SiI2OH* dissociation to SiI2* + OH* on Si-terminated WSi2(112) (tetragonal phase) | optB88-vdW//rev-vdW-DF2 (remark: the same calculation in rev-vdW-DF2 missed its lab check; no saddle, as the path falls straight to the products; the top lies below the separated reactants or products) | energy of the highest point on the proposed path relative to the adsorbed reactant: -0.02 eV
bare molybdenum(110), reaction [C6H17N2Si]* + Mo(cht)(CO)3 → [C6H17N2Si]Mo(cht)(CO)2* + CO (Mo(cht)(CO)3 = tricarbonyl(cycloheptatriene)molybdenum) at a full inhibitor layer of bis(dimethylamino)dimethylsilane (bound by SiMe2(NMe2)2 → SiC6H17N2* + ½ H2; 2.0 per nm²), 1.54 nm² supercell | optB88-vdW//r2SCAN+rVV10 (remark: not checked against measurements) | ΔE_r for forming the adsorbed products from the non-interacting reactants: 0.60 eV | net reaction energy with reactants and products at infinite separation: 0.80 eV
tetragonal (P42/nmc) ZrO2 with Sr on 6.25% of the cation sites and compensating vacancies on 3.12% of the O sites, with the dopants filling adjacent cation planes in turn, normal to the polar phase's c axis, stress-free, Zr30Sr2O62 cell | DFT (PBEsol) (remark: the same calculation in r2SCAN+rVV10 missed its lab check; the tetragonal cell is distorted, and is tetragonal only on average) | ΔE relative to the polar Pca2_1 phase: -17.0 meV per formula unit
free pair of neutral helium and argon atoms, zero of energy at infinitely separated atoms, lowest electronic state obtained | scalar-relativistic r2SCAN (remark: this method missed its lab check on noble gases' repulsion below 80 eV) | two-body interaction energy at 1.2 Å separation: 10.76 eV | two-body interaction energy at 1.3 Å separation: 7.798 eV | two-body interaction energy at 1.4 Å separation: 5.586 eV | two-body interaction energy at 1.5 Å separation: 3.963 eV | two-body interaction energy at 1.6 Å separation: 2.788 eV | two-body interaction energy at 1.8 Å separation: 1.353 eV